Simulation summary

crystal & space group & case & method & remark & result \\
\hline
Co3Si2 & P-3m1 & Al substituting for Si, 1 in 12 & mBEEF & - & density of states within about 0.4 eV of the Fermi level 0.405 states/eV per atom \\
niobium oxide NbO & Pm-3m, No. 221 & Li-for-Nb substitution (Li_Nb), 16.7% Li-doped & HSE & - & density of states within about 0.4 eV of the Fermi level 0.305 states/eV per atom \\
Ti2Ag2Cu2AlGa & P-4m2 & - & r²SCAN & doubtful: the cells may differ in a second way, such as a distortion that only some of them made, so their differences needn't come from the stated change & density of states within about 0.4 eV of the Fermi level 0.503 states/eV per atom \\
Ca-Rh-In compound Ca2RhIn8 & P4/mmm, No. 123 & neutral In vacancy (V_In) (site 1 of 3), 33 atoms/cell & GGA-PBEsol & - & density of states within about 0.4 eV of the Fermi level 0.433 states/eV per atom \\
Sr4SbAs & P4/mmm, No. 123 & Ba-for-Sr substitution (Ba_Sr), substituted fraction x = 1/16 & WC & - & density of states within about 0.4 eV of the Fermi level 1.002 states/eV per atom \\
copper tin antimonide Cu4SnSb & F-43m, No. 216 & neutral antisite Sn on the Sb sublattice (Sn_Sb), 24 atoms/cell & GGA-PBEsol & - & density of states within about 0.4 eV of the Fermi level 0.317 states/eV per atom \\
Hf-Fe-Pd compound HfFePd6 & P63/mmc, No. 194 & Pt-for-Pd substitution (Pt_Pd) (site 2 of 2), substituted fraction x = 1/24 & r²SCAN & - & density of states within about 0.4 eV of the Fermi level 0.453 states/eV per atom; spin polarisation near the Fermi level -22.20 %; net spin moment of the cell 17.05 μB; largest spin moment on one atom 3.663 μB \\
strontium lanthanum platinum phosphide SrLaPt2P2 & P-3m1, No. 164 & neutral La vacancy (V_La), 24 atoms/cell & HSE & - & density of states within about 0.4 eV of the Fermi level 0.438 states/eV per atom \\